crystal	space group	system	functional	median free path (heat carriers) [nm]	median speed (heat carriers) [km/s]	median lifetime (heat carriers) [ps]
TbCsS2	R-3m	at a temperature of 600 K	r²SCAN+rVV10	12	2.0	5.5
NiBaP2O7	P-1	at a temperature of 300 K	r²SCAN+U	20	2.6	7.3
Cu2Al2Te3Se	C2	at 300 K	r²SCAN+rVV10	160	2.2	64
CrBeCsSe3	Cmcm	at a temperature of 300 K	r²SCAN+rVV10	14	1.9	8.3
Nb2MgO6	P2_1/c	at a temperature of 600 K	DFT (r2SCAN)	10	3.2	2.5
Nd2MgSnO6	P21/c	at 600 K	DFT (r2SCAN)	27	3.0	7.6
Ni4B3	C2/c	at a temperature of 300 K	DFT (r2SCAN)	22	3.2	6.1
Sr2BN2F	Pnma	at a temperature of 600 K	DFT (r2SCAN)	6.7	2.4	2.7
MnO5Se	C2/c	at a temperature of 600 K	r²SCAN+U	12	3.4	3.1
o'-P2O5	-	at a temperature of 600 K	r²SCAN+rVV10	6.1	3.4	2.0
SiSe	Cmc2_1	at a temperature of 600 K	r²SCAN+rVV10	10	3.0	3.6
AlY3O6	R-3	at a temperature of 300 K	DFT (r2SCAN)	74	3.6	17
Gd2O2Te	I4/mmm	at a temperature of 600 K	DFT (r2SCAN)	2.6	2.4	1.3
Ru2ZrSi	Fm-3m	at 600 K	DFT (r2SCAN)	9.9	2.8	4.2
BiKTe2	R-3m	at a temperature of 300 K	r²SCAN+rVV10	10	1.4	7.8
SrBaSiS4	P2_1/m	at a temperature of 300 K	r²SCAN+rVV10	5.3	2.3	2.5
CoAgF5	C2/c	at a temperature of 300 K	r²SCAN+U	3.1	2.1	1.5
CoSi3P3	P2_1	at a temperature of 300 K	DFT (r2SCAN)	160	4.5	30
SrMo2O16P4	P2_1/c	at a temperature of 300 K	r²SCAN+U	10	2.7	4.0
TiNiSi-type CoMnGe	-	at a temperature of 300 K	DFT (r2SCAN)	19	2.4	7.4
Sc4Te5S	C2/m	at 300 K	r²SCAN+rVV10	27	1.8	15
Han purple (CuBaSi2O6)	I4_1/acd	at a temperature of 600 K	DFT (r2SCAN)	1.0	2.1	0.54
scheelite-type LuVO4	I41/a	at 600 K	DFT (r2SCAN)	15	2.9	3.8
Ca3SbP	Pnma	at a temperature of 300 K	r²SCAN+rVV10	3.7	2.0	2.1
Zn7CdSe8	F-43m	at a temperature of 300 K	DFT (r2SCAN)	130	2.0	66
LiCo(SO4)F	P-1	at 300 K	r²SCAN+U	18	2.9	5.9
thortveitite-type V2Cd2O7	-	at a temperature of 300 K	DFT (r2SCAN)	14	2.3	5.3
CdI2-type SiS2	-	at a temperature of 300 K	r²SCAN+rVV10	30	4.4	5.5
CdAs2	I4_122	at a temperature of 600 K	r²SCAN+rVV10	27	1.9	13
Sr2SiTe2S2	P21/m	at 600 K	r²SCAN+rVV10	9.2	1.9	4.3
Ca(VO)2(PO4)2	Fdd2	at 600 K	r²SCAN+U	9.1	3.9	2.3
SrGaAs	Pnma	at 300 K	r²SCAN+rVV10	19	2.1	8.4